Calculated properties

Be₃Mn₄O₁₂SSi₃ in P4̄3n was studied in LAK (remark: not the ground state), where its theoretical energy band gap equals 2.98 eV.
The neutral point defect Alᵢ in AgAlBaH₆ in F4̄3m (36-atom cell, μ_i = μ_i(pure element)) was studied in r²SCAN (remark: doubtful: it includes the strain energy of another functional's geometry), where its E_f equals 1.52 eV.